We ran LDA on Cs2Na2Mg4Sb3As (space group I4mm) and found that its me* is 0.11 m₀.
We ran PBEsol on ScIn3AlN5 (space group Imm2) and found that its me* is 0.12 m₀.
When In2Ga2SSe3 (space group Pm) (biaxial ε∥ = -1.2%, (001) plane) is calculated with HSE06+D3, the me* is 0.20 m₀.
When C6H4S4 (space group P-1) (under 3 GPa) is calculated with PBEsol+D3 (remark: doubtful), the me* is 2.64 m₀.
When CaBi2O6 (space group P-31m) (biaxial ε∥ = +1%, (10-10) plane) is calculated with r²SCAN, the me* is 0.37 m₀.
We ran SCAN+rVV10 on LiSbF6 (space group Fm-3m) and found that its me* is 1.01 m₀.
When COS (space group R3m) (under 4.5 GPa) is calculated with r2SCAN-L, the me* is 1.49 m₀.
We ran LDA on BaTl2Se2O8 (space group R-3m) and found that its me* is 0.75 m₀.
When C10H12As2O4 (space group P-1) is calculated with PBEsol+D3(BJ), the me* is 1.71 m₀.
We ran r²SCAN on WSe2 (space group P-6m2) (at 2 GPa) and found that its me* is 0.51 m₀.
We ran r²SCAN on CaPb3Ge2O8 (space group C2) (+0.5% strain applied along the [010] axis) and found that its me* is 1.28 m₀.
We ran TM on Ca3Sc3Ge2TaO14 (space group P321) and found that its me* is 0.50 m₀.
When Ba2ZnS3 (space group Pnma) (+0.8% biaxial strain in the (001) plane) is calculated with PBEsol, the me* is 0.56 m₀.
When SrSnTi2O6 (space group R3) is calculated with HSE06, the me* is 3.52 m₀.
When PS3F (space group Pc) is calculated with r2SCAN+D3(BJ), the me* is 1.59 m₀.
We ran optB88-vdW on anatase TiO2 (space group I41/amd) (shear strain of +3.38% between the [001] and [100] directions) and found that its me* is 0.60 m₀. When unstrained TiO2 (anatase, I41/amd) is measured, the electron mass is 1 m_e (approximate).
When Rb2Al2BiAsH2 (space group Pm) (-1.6% strain applied along the [010] axis) is calculated with PBEsol, the me* is 0.12 m₀.
When KNCO (space group R3m) is calculated with OFR2, the me* is 0.65 m₀.
When Cs4Ca2Cl4IBr3 (space group Amm2) (+1% uniaxial strain along [010], other dimensions held) is calculated with r²SCAN, the me* is 0.38 m₀.
When KSbF4 (space group C2) is calculated with mTASK (remark: doubtful), the me* is 1.67 m₀.
When Rb3KCu2Sb2 (space group Pm) (-2.4% strain applied along the [100] axis) is calculated with PBEsol, the me* is 0.43 m₀.
When Sn5S2SeTe2 (space group I4mm) is calculated with LAK, the me* is 0.23 m₀.
We ran N12 on Cs3KRb2O6 (space group Imm2) and found that its me* is 0.67 m₀.
When BeMg3Se2Te2 (space group Pmm2) is calculated with r²SCAN, the me* is 0.25 m₀.